DFT results

According to PBE+D3(BJ), a neutral Ga-on-S antisite (GaS) in β-gallium(II) sulfide (32-atom supercell) (remark: doubtful: the moment doesn't fit the electron count, so bands are partly filled on this k-mesh) has a net spin moment of the cell of 0.556 μB and a largest spin moment on one atom of 0.074 μB. At the GGA-PBE level, Ga substituting for Pt (next to 6 Cu and 6 Pt) in IrPt2Cu3 in P3m1 (12.5% Ga) (remark: doubtful) shows a net spin moment of the cell of 0.038 μB. According to PBE+D3(BJ), a neutral Al vacancy (site 1 of 4) in Al4TeSeS2 in P3m1 (32-atom cell) (remark: doubtful: the moment doesn't fit the electron count, so bands are partly filled on this k-mesh) has a net spin moment of the cell of 0.563 μB and a largest spin moment on one atom of 0.040 μB. At the PBE+D3 level, a neutral vacancy on the Ge sublattice (VGe) (site 2 of 3) in monoclinic ordered Ge1.5Si1.5N4 in #6 (28-atom supercell) shows a net spin moment of the cell of 4 μB and a largest spin moment on one atom of 0.842 μB.